According to DFT-HSE06, GeHg2Na2Sn (P-6m2, #187) has a theoretical bandgap of 0.00 eV. At the DFT-HSE06 level, Pd2BiSbAs2 (P21) shows a near-Fermi-level density of states (DOS, window half-width ≈ 0.4 eV) of 0.261 states/eV per atom. According to rigid-ion Morse (force field), BaO6Sr5 (C2/m, #12) has a lowest optical phonon frequency at Γ (imaginary shown as negative) of 100.7 cm-1. According to DFT-r2SCAN, NiAgCu2 (P2/m) has a near-Fermi-level density of states (DOS, window half-width ≈ 0.2 eV) of 0.484 states/eV per atom and a mean magnitude of the group velocity on the Fermi surface of 5.310 10⁵ m/s. According to PET-OMat-S (machine-learned potential), Fe2Si3Ti (Cmmm, #65) has a formation energy of -0.32 eV/atom. According to DFT-r2SCAN, C3Ti2V2 (R3m, #160) has a near-Fermi-level density of states (DOS, window half-width ≈ 0.2 eV) of 0.419 states/eV per atom. According to HSE12s, Ba3Ge3Pb2SbSr3 (C2, #5) ((010)-plane biaxial strain: +2%, cell clamped out of plane) has a theoretical bandgap of 0.00 eV. According to DFT-r2SCAN, In3Ga2N3Sb2 (Imm2) has a ρ of 6.386 g/cm^3, a mean nearest-neighbour distance of 2.304 angstrom, an a-axis length of 3.251 angstrom, a unit-cell parameter b of 3.404 angstrom, a length of lattice vector c of 36.16 angstrom and a mean bond length between the N site and its 4 nearest neighbours of 2.062 angstrom.